DFT results

rVV10 predicts that C8H8Br4 in P21/c (remark: doubtful) has an electron effective mass m* of 2.24 m0.
DFT-PBEsol predicts that hexagonal GeO2 (under uniaxial strain of -3% in the [0001] direction, other dimensions fixed) has an electron effective mass m* of 0.40 m0.
vdW-DF-C09 predicts that Ag1 Cr1 Cu1 O4 in I-4 has an electron effective mass m* of 0.75 m0.
TASK predicts that HCl in Pnma (at 3 GPa) has an electron effective mass m* of 0.67 m0.
DFT-PBEsol predicts that Mn2 Na2 Ni1 O6 in R3 (remark: doubtful) has an electron effective mass m* of 3.05 m0.
DFT-r2SCAN predicts that K2NaLaF6 in I4/m (+1.5% biaxial strain in the (001) plane, other dimensions held) has an electron effective mass m* of 0.57 m0.
r2SCAN+D3(BJ)-ATM gives C6H18BGaO in P21/c (at 2 GPa) an electron effective mass m* of 0.91 m0.
DFT (LDA) gives calcite-type InBO3 in R-3c an electron effective mass m* of 0.45 m0.